We ran r2SCAN+rVV10 on a single Cu adatom on Cu(100) under 3% of biaxial tension (remark: this method missed its lab check on metal adatoms) and found that its atomic adsorption energy with respect to the isolated atom (negative means binding) is -3.474 eV.